compound; space group; theory; remark; ΔE_mix vs. Pn-3m Ag2O and Pn-3m Ag2S [meV/atom]
Ag8SO3; #216; HSEsol; doubtful: it includes the strain energy of another functional's geometry; 27.23